First-principles data

With r2SCAN meta-GGA, we obtain for CoGe$_2$ (space group C2/m) a heat of formation of 0.0 eV atom⁻¹.
Calculations on ScCuSe$_2$ (space group C2/m) with r2SCAN meta-GGA yield a heat of formation of -1.3 eV atom⁻¹.
With MACE-MPA-0 (machine-learned potential), we obtain for Na$_2$Sc$_2$TiSn$_3$O$_{12}$ (space group R3) a heat of formation of -2.5 eV atom⁻¹.
Calculations on Ta2SnTe6 (space group C2/m) with PET-OMAD-S (machine-learned potential) (remark: doubtful: it includes the strain energy of another functional's geometry) yield a heat of formation of -0.3 eV atom⁻¹.
With rev-vdW-DF2, we obtain for ScRh4 (space group I4/m) (remark: doubtful: it includes the strain energy of another functional's geometry) a heat of formation of -0.5 eV atom⁻¹.
With r2SCAN meta-GGA, we obtain for Ta$_3$WCu$_4$Al$_4$ (space group Cm) a heat of formation of -0.3 eV atom⁻¹.
With rev-vdW-DF2, we obtain for HgTlF$_6$ (space group P$\bar{1}$) a heat of formation of -1.5 eV atom⁻¹.
Calculations on LaEu2Al6Ge6 (space group P-31m) with PET-OMat-S (machine-learned potential) yield a heat of formation of -0.5 eV atom⁻¹.
With DFT (PBEsol), we obtain for ordered In$_{0.8}$Ga$_{0.2}$Te$_{0.6}$Se$_{0.4}$ (space group R$\bar{3}$m) a heat of formation of -0.3 eV atom⁻¹.
Calculations on ordered ZnSe$_{0.25}$S$_{0.5}$Te$_{0.25}$ (space group I$\bar{4}$) with SevenNet-l3i5 (machine-learned potential) yield a heat of formation of -0.7 eV atom⁻¹.
Calculations on Bi$_2$Si$_3$O$_9$ (space group P6$_3$/m) with SevenNet-0 (machine-learned potential) yield a heat of formation of -2.3 eV atom⁻¹.
With r2SCAN+SOC, we obtain for Nb$_4$VIr$_5$ (space group P4/mmm) (remark: doubtful: it includes the strain energy of another functional's geometry) a heat of formation of -0.6 eV atom⁻¹.
With SevenNet-0+D3(BJ) (machine-learned potential), we obtain for Cs$_2$Ni$_3$S$_4$ (space group Fmmm) a heat of formation of -0.8 eV atom⁻¹.
Calculations on MgLaPd$_4$In$_2$ (space group R$\bar{3}$m) with PET-OMAD-S (machine-learned potential) yield a heat of formation of -0.7 eV atom⁻¹.
Calculations on BaBiSbB$_2$O$_7$ (space group R3) with AM05 (remark: doubtful: it includes the strain energy of another functional's geometry) yield a heat of formation of -2.0 eV atom⁻¹.
With SOGGA, we obtain for ordered Mo$_{1.5}$W$_{0.5}$Sb$_3$ (space group Cm) a heat of formation of 0.0 eV atom⁻¹.
Calculations on ordered Hg$_{0.25}$Zn$_{0.75}$S$_{0.75}$Te$_{0.25}$ (space group P3m1) with r2SCAN meta-GGA yield a heat of formation of -0.6 eV atom⁻¹.
Calculations on MnCoNi2 (space group P4/mmm) with DFT (PBEsol) yield a heat of formation of 0.0 eV atom⁻¹.
With DFT (PBEsol), we obtain for BaAuZn$_2$Si (space group I4mm) a heat of formation of -0.4 eV atom⁻¹.
Calculations on beta-Mn-type Mo$_3$Al$_2$C with MACE-MPA-0 (machine-learned potential) yield a heat of formation of -0.2 eV atom⁻¹.
With DFT-LDA, we obtain for Ba$_4$CuAu$_2$Zn (space group Cm) (remark: doubtful: it includes the strain energy of another functional's geometry) a heat of formation of -0.4 eV atom⁻¹.
Calculations on NaIBr$_2$ (space group P6$_3$/mmc) with r2SCAN meta-GGA yield a heat of formation of -1.1 eV atom⁻¹.
With rev-vdW-DF2, we obtain for YbNi2Ge2 (space group I4/mmm) (remark: doubtful: it includes the strain energy of another functional's geometry) a heat of formation of -0.6 eV atom⁻¹.
With MACE-MPA-0 (machine-learned potential), we obtain for Co2Pt3Cu3 (space group R3m) a heat of formation of 0.1 eV atom⁻¹.
With r2SCAN meta-GGA, we obtain for CaMg11Pd (space group C2/m) a heat of formation of -0.1 eV atom⁻¹.
Calculations on La$_3$Al$_3$TlSn$_2$ (space group Cm) with DFT (PBEsol) yield a heat of formation of -0.6 eV atom⁻¹.
With MACE-MPA-0 (machine-learned potential), we obtain for Co7Ni2Cu (space group P3m1) a heat of formation of 0.0 eV atom⁻¹.
With BEEF-vdW, we obtain for Au$_3$Ag$_2$ (space group P4/m) (remark: doubtful: it includes the strain energy of another functional's geometry) a heat of formation of 0.0 eV atom⁻¹.
Calculations on ordered Ag$_2$HgSnSe$_{1.5}$S$_{2.5}$ (space group P1) with DFT (PBEsol) yield a heat of formation of -0.2 eV atom⁻¹.
Calculations on Bi$_2$Si$_2$O$_7$ (space group C2/m) with TPSS yield a heat of formation of -2.2 eV atom⁻¹.
Calculations on SrCaNb2O6 (space group I-42m) with r2SCAN meta-GGA yield a heat of formation of -3.1 eV atom⁻¹.
Calculations on ScPoBr (space group Pmmn) with DFT-LDA (remark: doubtful: it includes the strain energy of another functional's geometry) yield a heat of formation of -1.5 eV atom⁻¹.